formula; space group; case; functional; off-diagonal share of the lattice thermal conductivity at room temperature in an MLIP-based BTE calculation [%]; MLIP-BTE ratio of four-phonon to total scattering for heat-conducting modes at room temperature [%]; phonon mean free path at which the normalized cumulative κ_L reaches 0.5 (BTE with an MLFF, T = 300 K) [nm]; a-axis lattice thermal conductivity at room temperature (BTE, machine-learned potential) [W/mK]; MLIP-based phonon thermal conductivity in the b direction at room temperature from Boltzmann transport theory [W/mK]; c-axis κ_lat at room temperature from Boltzmann transport with a machine-learned force field [W/mK]; expt.
VIrSn; F-43m; temperature: 300, grain: 50; Boltzmann equation in PET-MAD, on a structure that the potential relaxed and DFT didn't; 0.87; 11.8; 55.0; 10.24; 10.24; 10.24; -
Zn2NiSeO6; R3; temperature: 300; Boltzmann equation in PET-OMat, on a structure that the potential relaxed and DFT didn't; 10.58; 10.7; 22.2; 3.93; 3.93; 2.66; -
ordered HfTe0.75Se1.25; Pm; temperature: 300; Boltzmann equation in PET-MAD, on a structure that the potential relaxed and DFT didn't; 3.46; 8.0; 60.7; 3.87; 6.73; 0.79; -
chalcopyrite ZnGeN2; -; temperature: 300; Boltzmann equation in PET-MAD, on a structure that the potential relaxed and DFT didn't; 0.56; 3.3; 298.5; 62.44; 62.44; 67.41; -
Zr2Ni2InBi; I-42d; temperature: 300; Boltzmann equation in PET-MAD, on a structure that the potential relaxed and DFT didn't; 3.00; 5.0; 33.1; 8.67; 8.67; 6.85; -
KScO2; R-3m; temperature: 300; Boltzmann equation in PET-MAD, on a structure that the potential relaxed and DFT didn't; 2.45; 10.9; 15.5; 10.29; 10.29; 7.14; -
Nb2SiTe4; P-1; temperature: 300; Boltzmann equation in PET-OMAD, on a structure that the potential relaxed and DFT didn't; 0.99; 4.8; 112.5; 2.58; 13.80; 14.25; -
CsCuCdSiTe4; P31; temperature: 300; Boltzmann equation in PET-MAD, on a structure that the potential relaxed and DFT didn't; 18.57; 7.1; 40.8; 0.82; 0.82; 0.84; -
Tl4Al3Si3O12Cl; P-43n; temperature: 300; Boltzmann equation in PET-MAD, on a structure that the potential relaxed and DFT didn't; 35.24; 14.0; 2.9; 1.59; 1.59; 1.59; -
Zn3Al2Si7Se4; P-4m2; temperature: 300, grain: 20; Boltzmann equation in PET-MAD, on a structure that the potential relaxed and DFT didn't; 1.35; 10.8; 66.8; 16.94; 16.94; 7.93; -
CuVO2; R-3m; temperature: 300, grain: 50; Boltzmann equation in PET-OMat, on a structure that the potential relaxed and DFT didn't; 1.15; 19.1; 17.2; 13.14; 13.14; 23.35; -
Al4SiC4; P63mc; temperature: 300; Boltzmann equation in PET-MAD, on a structure that the potential relaxed and DFT didn't; 2.00; 3.0; 26.8; 21.75; 21.75; 13.31; -
YPtSbO6; P312; temperature: 300; Boltzmann equation in PET-MAD, on a structure that the potential relaxed and DFT didn't; 1.11; 3.1; 52.5; 14.31; 14.31; 8.78; -
CsInZrTe3; P21/c; temperature: 300; Boltzmann equation in PET-MAD, on a structure that the potential relaxed and DFT didn't; 21.31; 13.0; 7.8; 0.23; 0.15; 0.84; -
Ca2SnS4; Pnma; temperature: 300; Boltzmann equation in PET-MAD, on a structure that the potential relaxed and DFT didn't; 6.85; 8.3; 50.6; 2.47; 3.54; 4.07; -
Cs4SnTe4; P-43n; temperature: 300; Boltzmann equation in PET-MAD, on a structure that the potential relaxed and DFT didn't; 40.00; 6.0; 22.4; 0.34; 0.34; 0.34; -
CoIrAs6; C2/m; temperature: 300, grain: 50; Boltzmann equation in PET-MAD, on a structure that the potential relaxed and DFT didn't; 0.51; 2.5; 160.0; 16.37; 16.41; 16.23; -
MnO; F-43m; temperature: 300, grain: 50; Boltzmann equation in PET-OMat, on a structure that the potential relaxed and DFT didn't; 1.24; 14.1; 71.9; 39.23; 39.23; 39.23; MnO (Fm-3m): thermal conductivity 11 W/(m K) (298 K), thermal conductivity 0.1 W/(cm K) (single crystal, 310 K, Verneuil-grown, unannealed)
Ca3VO4; Pm-3m; temperature: 300; Boltzmann equation in PET-OMat, on a structure that the potential relaxed and DFT didn't; 3.17; 14.7; 76.6; 11.05; 11.05; 11.05; -
Hf4TeO11; P-1; temperature: 300; Boltzmann equation in PET-MAD, on a structure that the potential relaxed and DFT didn't; 11.09; 7.9; 27.6; 3.32; 7.28; 3.08; -
Cu2ZnGeSe4; I-4; temperature: 300; Boltzmann equation in PET-MAD, on a structure that the potential relaxed and DFT didn't; 2.30; 14.7; 150.2; 5.22; 5.22; 5.68; Cu2ZnGeSe4 (phase not stated): thermal conductivity 3.21 W/(m K) (300 K)
Si9As7; P2/m; temperature: 300; Boltzmann equation in PET-MAD, on a structure that the potential relaxed and DFT didn't; 0.51; 5.7; 179.6; 11.04; 40.31; 13.59; -
CaTaNbO4; Pma2; temperature: 300; Boltzmann equation in PET-MAD, on a structure that the potential relaxed and DFT didn't; 1.42; 3.3; 85.9; 27.82; 8.41; 29.63; -
Na4PdPtO4; Pmmm; temperature: 300; Boltzmann equation in PET-MAD, on a structure that the potential relaxed and DFT didn't; 1.47; 12.4; 31.4; 8.35; 34.41; 3.82; -
ZnAl4S7; C2; temperature: 300; Boltzmann equation in PET-MAD, on a structure that the potential relaxed and DFT didn't; 1.14; 5.0; 135.3; 11.84; 9.58; 10.60; -
La3InPo6; Cmc21; temperature: 300; Boltzmann equation in PET-MAD, on a structure that the potential relaxed and DFT didn't; 10.48; 8.4; 49.0; 0.95; 0.78; 0.86; -
Sc2HfO5; Cmcm; temperature: 300, grain: 20; Boltzmann equation in PET-MAD, on a structure that the potential relaxed and DFT didn't; 3.70; 4.1; 58.6; 14.72; 8.25; 11.59; -
Os3GaAlSi3; P-1; temperature: 300; Boltzmann equation in PET-MAD, on a structure that the potential relaxed and DFT didn't; 2.69; 2.6; 69.9; 9.07; 8.50; 8.88; -
Zr2O3S; Pcca; temperature: 300; Boltzmann equation in PET-MAD, on a structure that the potential relaxed and DFT didn't; 21.35; 6.5; 4.8; 5.02; 1.96; 4.57; -
LiCu2VSe4; P-42m; temperature: 300; Boltzmann equation in PET-MAD, on a structure that the potential relaxed and DFT didn't; 3.43; 16.2; 30.7; 4.04; 4.04; 0.95; -
Bi2GeO5; Cmc21; temperature: 300; Boltzmann equation in PET-MAD, on a structure that the potential relaxed and DFT didn't; 26.00; 15.0; 5.9; 1.06; 1.36; 1.79; -
Pb3O4; P42/mbc; temperature: 300; Boltzmann equation in PET-MAD, on a structure that the potential relaxed and DFT didn't; 14.00; 14.0; 23.6; 1.61; 1.61; 2.02; -